First-principles data

With DFT (r2SCAN), we obtain for KCuHfTe3 (No. 63) a formation enthalpy of -0.91 eV atom⁻¹. Calculations on Rb2CdSi4S10 (No. 82) with r2SCAN+rVV10 yield a formation enthalpy of -0.98 eV atom⁻¹.